With DFT-PBEsol, we obtain for Y4Te3S4 in C2/m (+3.6% shear strain between [100] and [010]) a lowest optical phonon frequency at Γ (imaginary shown as negative) of -32.63 cm-1, a relative permittivity ε_r (electronic contribution, averaged over directions) of 9.177 and a long-wavelength refractive index n_∞ averaged over polarisation directions of 3.029. With DFT-HSE06, we obtain for L12 TiPd3 (+2% biaxial strain in the (001) plane) a lowest optical phonon frequency at Γ (imaginary shown as negative) of 103.2 cm-1. Calculations on VWRhPt in Pmmm (+4.5% shear strain between [100] and [001]) with DFT-r2SCAN yield a lowest optical phonon frequency at Γ (imaginary shown as negative) of 99.43 cm-1. Calculations on Be2SnGeBi2As2 in C2 with PET-OMAD-S (machine-learned potential) yield a lowest optical phonon frequency at Γ (imaginary shown as negative) of 54.59 cm-1. With DFT-PBEsol, we obtain for CuYTe2 in I-42d (on the lattice of CuInTe2) a lowest optical phonon frequency at Γ (imaginary shown as negative) of -26.23 cm-1. With DFT-r2SCAN, we obtain for CaScCu2Si2 in P-3m1 (on the lattice of CaScCu2Ge2) a lowest optical phonon frequency at Γ (imaginary shown as negative) of 82.81 cm-1. Calculations on NaAlSe2 in C2 (+2.4% uniaxial strain along [010], other dimensions held) with DFT-PBEsol yield a lowest optical phonon frequency at Γ (imaginary shown as negative) of 48.31 cm-1, a relative permittivity ε_r (electronic contribution, averaged over directions) of 2.986 and a long-wavelength refractive index n_∞ averaged over polarisation directions of 1.728. Calculations on ordered Al0.6Ga0.4As in Imm2 with PBE0 yield a lowest optical phonon frequency at Γ (imaginary shown as negative) of 68.61 cm-1.